Calculated properties

compound; space group; system; theory; remark; bulk modulus K [GPa]
CuMo4Ti; F-43m, #216; -; GGA-PBEsol; -; 196
Ta4Ti4TeSe3; I4mm, #107; keeping the Hf4Ta4TeSe3 lattice; r2SCAN+D3(BJ); doubtful; 38
C6H14Cl4CoP2; P21/c; -; SevenNet-0+D3(BJ) (machine-learned potential); -; 16
Zn2Hg3Te5; I-4m2; -; PET-OMat-S+D3(BJ) (machine-learned potential); -; 42
Y6O3N2; C2/m, #12; -; GGA-PBEsol; -; 137
Co6Ge5Al; Cmmm, #65; -; GGA-PBEsol; -; 182
SnCu4Mg3; I4/mmm, #139; -; r²SCAN; -; 84
Cd4BaGeSi2; P4/mmm, #123; -; r²SCAN; -; 57